{"formula": "4H-SiC", "sg": "P63mc, hexagonal", "case": "Cu_Si defect, 4H polytype, charge +1, spin 1, on the hexagonal site of Si, about C1 symmetry, nucleus: C with 3 Si at 1.87 to 1.90 Å and 1 Cu at 2.00 Å, 3.3 Å from the atom with the most spin", "xc": "DFT-HSE06", "isotropic ¹³C hyperfine coupling a [MHz]": 17.9, "axial ¹³C hyperfine coupling b (A∥ = a + 2b) [MHz]": 12.4, "net spin on the atom (in its Voronoi cell) [electrons]": 0.265, "net s spin on the atom (in its PAW sphere) [electrons]": 0.010, "net p spin on the atom (in its PAW sphere) [electrons]": 0.142}